crystal	symmetry	functional	result
BaCaAu2P2	P-3m1	r2SCAN meta-GGA	ε_2^inter(0.5 eV) 14; ε_2^inter(0.75 eV) 12; ε_2^inter(1 eV) 7.0; ε_2^inter(1.25 eV) 5.8; ε_2^inter(1.5 eV) 8.1; ε_2^inter(2 eV) 11
Ba4ScNb3O12	Im-3m	r2SCAN meta-GGA	ε_2^inter(3 eV) 0.24; ε_2^inter(5 eV) 4.4
Ca5Pt2Ge	I4/mcm	r2SCAN meta-GGA	ε_2^inter(0.5 eV) 49; ε_2^inter(0.75 eV) 25; ε_2^inter(1 eV) 11; ε_2^inter(1.25 eV) 11; ε_2^inter(1.5 eV) 18; ε_2^inter(2 eV) 15
CaAg10In2 intermetallic	Fmmm, No. 69	r2SCAN meta-GGA	ε_2^inter(0.5 eV) 135; ε_2^inter(0.75 eV) 78; ε_2^inter(1 eV) 46; ε_2^inter(1.25 eV) 25; ε_2^inter(1.5 eV) 18; ε_2^inter(2 eV) 8.8
aluminum chromium selenide AlCr2Se4	Fd-3m, No. 227	r2SCAN meta-GGA	ε_2^inter(0.5 eV) 24; ε_2^inter(0.75 eV) 9.0; ε_2^inter(1 eV) 2.2; ε_2^inter(1.25 eV) 0.40; ε_2^inter(1.5 eV) 1.9; ε_2^inter(2 eV) 3.9
Ti2CrNi9 intermetallic	P4/mmm, No. 123	r2SCAN meta-GGA	ε_2^inter(0.5 eV) 36; ε_2^inter(0.75 eV) 31; ε_2^inter(1 eV) 42; ε_2^inter(1.25 eV) 49; ε_2^inter(1.5 eV) 45; ε_2^inter(2 eV) 47
BaIn11Ga	C2/m	r2SCAN meta-GGA	ε_2^inter(3 eV) 7.3; ε_2^inter(5 eV) 1.6
BaAgZnSn2	I-4m2	r2SCAN meta-GGA	ε_2^inter(0.5 eV) 28; ε_2^inter(0.75 eV) 15; ε_2^inter(1 eV) 12; ε_2^inter(1.25 eV) 17; ε_2^inter(1.5 eV) 17; ε_2^inter(2 eV) 17
Pd15GaBi4	P4/mmm	r2SCAN meta-GGA	ε_2^inter(3 eV) 12; ε_2^inter(5 eV) 7.1
SrRh2Zn3 intermetallic	P6/mmm, No. 191	r2SCAN meta-GGA	ε_2^inter(0.5 eV) 70; ε_2^inter(0.75 eV) 43; ε_2^inter(1 eV) 26; ε_2^inter(1.25 eV) 30; ε_2^inter(1.5 eV) 19; ε_2^inter(2 eV) 13
TaRh2Cu intermetallic	P4/mmm, No. 123	r2SCAN meta-GGA	ε_2^inter(0.5 eV) 13; ε_2^inter(0.75 eV) 15; ε_2^inter(1 eV) 20; ε_2^inter(1.25 eV) 22; ε_2^inter(1.5 eV) 30; ε_2^inter(2 eV) 35
scandium iridium gallium boride Sc2Ir5GaB2	P4/mbm, No. 127	r2SCAN meta-GGA	ε_2^inter(3 eV) 15; ε_2^inter(5 eV) 13
Pd2Cu	I4/mmm	r2SCAN meta-GGA	ε_2^inter(0.5 eV) 54; ε_2^inter(0.75 eV) 50; ε_2^inter(1 eV) 40; ε_2^inter(1.25 eV) 28; ε_2^inter(1.5 eV) 24; ε_2^inter(2 eV) 16
Rh3Pt4Cu2 intermetallic	C2/m, No. 12	r2SCAN meta-GGA	ε_2^inter(3 eV) 14; ε_2^inter(5 eV) 5.0
LaMg2Ga2	I4/mmm	r2SCAN meta-GGA	ε_2^inter(3 eV) 13; ε_2^inter(5 eV) 8.7
Ru2La2Ge2B	C2/m, No. 12	r2SCAN meta-GGA	ε_2^inter(0.5 eV) 30; ε_2^inter(0.75 eV) 24; ε_2^inter(1 eV) 18; ε_2^inter(1.25 eV) 19; ε_2^inter(1.5 eV) 16; ε_2^inter(2 eV) 17
scandium copper silicide Sc2CuSi	Amm2, No. 38	r2SCAN meta-GGA	ε_2^inter(3 eV) 8.3; ε_2^inter(5 eV) 8.8
La4SiAs2	I-42d, No. 122	r2SCAN+rVV10	ε_2^inter(3 eV) 13; ε_2^inter(5 eV) 7.9
Hf5CuPb3	P63/mcm	r2SCAN meta-GGA	ε_2^inter(0.5 eV) 79; ε_2^inter(0.75 eV) 32; ε_2^inter(1 eV) 20; ε_2^inter(1.25 eV) 22; ε_2^inter(1.5 eV) 18; ε_2^inter(2 eV) 17
Ni11As8	P41212	r2SCAN meta-GGA	ε_2^inter(0.5 eV) 80; ε_2^inter(0.75 eV) 62; ε_2^inter(1 eV) 49; ε_2^inter(1.25 eV) 41; ε_2^inter(1.5 eV) 28; ε_2^inter(2 eV) 19
BaPt2Zn3 intermetallic	P6/mmm, No. 191	r2SCAN meta-GGA	ε_2^inter(0.5 eV) 53; ε_2^inter(0.75 eV) 32; ε_2^inter(1 eV) 26; ε_2^inter(1.25 eV) 18; ε_2^inter(1.5 eV) 13; ε_2^inter(2 eV) 8.1
NbPd9Zn2 intermetallic	P4/mmm, No. 123	r2SCAN meta-GGA	ε_2^inter(0.5 eV) 63; ε_2^inter(0.75 eV) 45; ε_2^inter(1 eV) 36; ε_2^inter(1.25 eV) 31; ε_2^inter(1.5 eV) 37; ε_2^inter(2 eV) 36
rubidium yttrium hafnium sulfide Rb3Y2HfS6	C2/m, No. 12	r2SCAN+rVV10	ε_2^inter(0.5 eV) 1.4; ε_2^inter(0.75 eV) 0.26; ε_2^inter(1 eV) 0.04; ε_2^inter(1.25 eV) 0.06; ε_2^inter(1.5 eV) 0.15; ε_2^inter(2 eV) 1.1
Ba4PdAu	P4/mmm	r2SCAN meta-GGA	ε_2^inter(3 eV) 6.1; ε_2^inter(5 eV) 5.1
MgZrNiZn intermetallic	F-43m, No. 216	r2SCAN meta-GGA	ε_2^inter(3 eV) 16; ε_2^inter(5 eV) 8.4
YSc2Ga4 intermetallic	I4/mmm, No. 139	r2SCAN meta-GGA	ε_2^inter(3 eV) 11; ε_2^inter(5 eV) 11
Rh2CoGa intermetallic	P4/mmm, No. 123	r2SCAN meta-GGA	ε_2^inter(3 eV) 15; ε_2^inter(5 eV) 5.9
Ru2LaSbN	Cmcm, No. 63	r2SCAN meta-GGA	ε_2^inter(3 eV) 15; ε_2^inter(5 eV) 8.5
strontium silver silicide Sr2AgSi	P2_1/m, No. 11	r2SCAN meta-GGA	ε_2^inter(0.5 eV) 6.8; ε_2^inter(0.75 eV) 9.0; ε_2^inter(1 eV) 17; ε_2^inter(1.25 eV) 16; ε_2^inter(1.5 eV) 20; ε_2^inter(2 eV) 12
TiTaZn4 intermetallic	F-43m, No. 216	r2SCAN meta-GGA	ε_2^inter(3 eV) 13; ε_2^inter(5 eV) 7.7
Zr2IrIn	P4/mmm	r2SCAN meta-GGA	ε_2^inter(0.5 eV) 31; ε_2^inter(0.75 eV) 34; ε_2^inter(1 eV) 40; ε_2^inter(1.25 eV) 31; ε_2^inter(1.5 eV) 28; ε_2^inter(2 eV) 21
Y2RuPd	P4/mmm	r2SCAN meta-GGA	ε_2^inter(3 eV) 9.6; ε_2^inter(5 eV) 7.5